First-principles data

| Compound | Symmetry | System | Functional | Remark | Result |
|---|---|---|---|---|---|
| CaTi2SnO6 | No. 26 | - | hybrid DFT (HSE06) | - | computed least direct gap 2.70 eV |
| Ir4Si5 | No. 11 | - | r²SCAN, from the Fermi surface | - | mean plasma frequency 3.53 eV |
| SrCa2AlN3 | No. 14 | - | DFT (r2SCAN) | - | density 3.66 g/cm³; energy above competing phases 11 meV/atom; cohesive energy 4.56 eV/atom |
| LaCu3S3 | No. 148 | (11-23) slab | DFT (r2SCAN) | - | ionization energy 4.0 eV |
| Zn8Te7S | No. 216 | - | r²SCAN+rVV10 | - | volume 27 Å³/atom |
| CdBeSe2 | No. 33 | - | r²SCAN, at 0 K, by one route | - | spontaneous polarisation 58.6 μC/cm² |
| Li5AsS4Br2 | No. 38 | - | DD-RSH-CAM with spin-orbit coupling | - | computed band gap 4.4 eV |
| BiPd2Te2 | No. 194 | - | the Boltzmann equation for a metal (r²SCAN, scaled by Ziman's formula, with PBEsol's spin-orbit correction) | - | phonon-limited resistivity at 77 K by Ziman's formula in r2SCAN, with any correction for spin-orbit coupling 8.72 μΩ cm |
| KCa2LaF8 | No. 139 | (111) slab | DFT (r2SCAN) | - | surface energy 0.5 J/m2 |
| Mg3Nb6O11 | No. 164 | - | DD-RSH-CAM with spin-orbit coupling | - | computed band gap 1.5 eV |
| Cu2SiSe3 | No. 144 | - | hybrid DFT (HSE06) | - | computed least direct gap 1.26 eV |
| BaSrZn | P4/nmm | - | r²SCAN+rVV10 | - | shear modulus 11 GPa; Young's modulus 28 GPa |
| LaWN3 | No. 161 | - | perturbation theory (r²SCAN) | - | electronic permittivity, as AMSET was given it 11.5 |
| Fe4Ni3 | No. 2 | - | DFT (r2SCAN) | - | net magnetic moment 1.9 μB/atom |
| Cr2TcS4 | No. 12 | - | DFT (r2SCAN) | - | bulk modulus 97 GPa |
| Ag8GeS6 | No. 33 | - | MPB, on r²SCAN with the gap of HSE06 | - | least pitch of two waveguides at 1550 nm 1369 nm |
| Ca2La2MgTi3O12 | No. 2 | - | DFT (r2SCAN) | - | electronic permittivity by r2SCAN 5.12 |
| HfVSi | No. 139 | - | DFT (r2SCAN) | - | density 8.95 g/cm³; energy above competing phases 18 meV/atom; cohesive energy 6.00 eV/atom; states at Fermi level 0.41 per eV per atom |
| NdCd6 | P4/mmm | - | DFT (r2SCAN) | - | bulk modulus 55 GPa |
| Zr3SnO8 | No. 121 | - | an optimally tuned hybrid with spin-orbit coupling | - | computed band gap 6.0 eV |
| CoNiSi | Pnma | - | r²SCAN, quasi-harmonic to first order | - | mean linear thermal expansion at 300 K by r2SCAN 10.3 10⁻⁶/K; mean linear thermal expansion from 300 to 1000 K by r2SCAN 11.2 10⁻⁶/K; mean Grüneisen parameter at 300 K by r2SCAN 1.81; thermal pressure coefficient at 300 K by r2SCAN 6.27 MPa/K |
| Ba2RhZn | No. 194 | - | vdW-DF3-opt2 | - | net magnetic moment 0.0 μB/atom |
| CuHg2AlTe4 | I-4 | temperature: 300, grain: 20 | Boltzmann equation in PBEsol | without scattering by electrons | mean lattice thermal conductivity at 300 K by the Boltzmann equation in PBEsol 1.68 W/(m K); lattice thermal conductivity in its worst direction at 300 K by the Boltzmann equation in PBEsol 1.64 W/(m K); ratio of the best direction's lattice thermal conductivity to the worst's at 300 K by the Boltzmann equation in PBEsol 1.06; mean lattice thermal conductivity in grains of 20 nm at 300 K by the Boltzmann equation in PBEsol 0.494 W/(m K) |
| AgTaS2 | No. 194 | - | r²SCAN+rVV10 | - | volume 19 Å³/atom |
| Sm2MgSe4 | No. 227 | - | hybrid DFT (HSE06) | 4f levels left out | computed least direct gap 1.93 eV |
| In8Sb7As | F-43m | - | DFT (r2SCAN) | - | net magnetic moment 0.0 μB/atom |
| NiAs-type ScTe | No. 194 | - | Eliashberg theory (on r²SCAN's linear response, with PBEsol's spin-orbit correction) | - | Sommerfeld coefficient γ in r2SCAN, with any correction for spin-orbit coupling 4.24 mJ/(mol K²); superconducting temperature by anisotropic Eliashberg theory in r2SCAN, with any correction for spin-orbit coupling 0.0 K; electron-phonon coupling λ 0.34; superconducting temperature by isotropic Eliashberg theory 0.0 K; product of λ and the phonons' mean square energy in r2SCAN, with any correction for spin-orbit coupling 105 meV²; logarithmic mean energy of the phonons that couple in r2SCAN, with any correction for spin-orbit coupling 14.7 meV |
| Li2Fe3F8 | No. 12 | wavelength: 193 | HSE06 with independent particles, at long wavelengths | - | long-wave refractive index by independent particles on HSE06's bands 1.46; long-wave birefringence by independent particles on HSE06's bands 0.057 |
| KGaPH | No. 156 | - | hybrid DFT (HSE06) | - | net magnetic moment 0.0 μB/atom |
| K2ZnTe2 | No. 72 | - | r²SCAN+rVV10 | - | static dielectric constant 8 |
| MgGa2Te4 | No. 82 | (110) slab | r²SCAN+rVV10 | may be polar | surface energy 0.6 J/m2 |
| Al2SeS2 | No. 109 | - | r²SCAN+rVV10 | - | shear modulus 23 GPa; Young's modulus 57 GPa |